We ran r2SCAN on Ca5Pd2Pt (I4/mcm) and found that its density of states at the Fermi energy including spin-orbit interaction is 0.54 per eV per atom. We ran r2SCAN on Y3Rh2Au (P4/mmm) and found that its density of states at the Fermi energy including spin-orbit interaction is 0.55 per eV per atom.